formula	symmetry	functional	result
orthorhombic chromium manganese boride (CrMnB2)	Amm2, No. 38	DFT (r2SCAN)	Cr-3d N(EF) per eV per Cr atom 0.70; Mn-3d N(EF) per eV per Mn atom 0.36; B-2p N(EF) per eV per B atom 0.049
Sc4PdAl	F-43m	DFT (r2SCAN)	Sc-3d N(EF) per eV per Sc atom 0.92; Pd-4d N(EF) per eV per Pd atom 0.088; Al-3p N(EF) per eV per Al atom 0.29
tetragonal intermetallic Ni4CuAl5	P4/mmm, No. 123	DFT (r2SCAN)	Ni-3d N(EF) per eV per Ni atom 0.43; Cu-3d N(EF) per eV per Cu atom 0.060; Al-3p N(EF) per eV per Al atom 0.23
rhombohedral intermetallic Sc4RhIr2Ga	R-3m, No. 166	DFT (r2SCAN)	Sc-3d N(EF) per eV per Sc atom 0.23; Rh-4d N(EF) per eV per Rh atom 0.34; Ir-5d N(EF) per eV per Ir atom 0.38; Ga-4s N(EF) per eV per Ga atom 0.10; Ga-4p N(EF) per eV per Ga atom 0.26
orthorhombic intermetallic ZrPtAl2	Cmcm, No. 63	DFT (r2SCAN)	Zr-4d N(EF) per eV per Zr atom 0.73; Pt-5d N(EF) per eV per Pt atom 0.14; Al-3p N(EF) per eV per Al atom 0.13
cubic intermetallic WFe4Al	F-43m, No. 216	DFT (r2SCAN)	W-5d N(EF) per eV per W atom 0.79; Fe-3d N(EF) per eV per Fe atom 0.57; Al-3p N(EF) per eV per Al atom 0.28
Cu3Ag	C2/m	DFT (r2SCAN)	Cu-3d N(EF) per eV per Cu atom 0.093; Ag-4d N(EF) per eV per Ag atom 0.047
YbSn3	Pm-3m	DFT (r2SCAN)	Yb-5d N(EF) per eV per Yb atom 0.20; Yb-4f N(EF) per eV per Yb atom 0.29; Sn-5s N(EF) per eV per Sn atom 0.024; Sn-5p N(EF) per eV per Sn atom 0.19